crystal  space group  system  functional  mean density of states in a window of roughly ±0.4 eV centred on E_F [states/eV per atom]
V3Ni  Pm-3n  Pb substituting for V, 1 in 24  r²SCAN+SOC  1.168
La6CO5  C2/m  -  v2-sregTM  0.370
tetragonal BaPd3Ga4  P4/mmm, tetragonal  zinc substitutional on gallium, 1 in 16  HISS  0.344
A15 Nb3Si  Pm-3n  Bi substituting for Si, 1 in 16  HISS  0.729
Ca3Au8Si3  P-1  neutral Si-on-Au antisite (site 4 of 4), 28-atom cell  DFT (PBEsol)  0.356
rhombohedral Ca2RhAl3  R-3m, rhombohedral  strontium substitutional on calcium, 1 in 8  DFT (PBEsol)  0.522
tetragonal CaPt2O4  P42/mmc, tetragonal  antimony substitutional on platinum, 1 in 8  DFT (r2SCAN)  0.524
orthorhombic ScNi4Ga  Cmmm, orthorhombic  -  hybrid DFT (HSE06)  0.417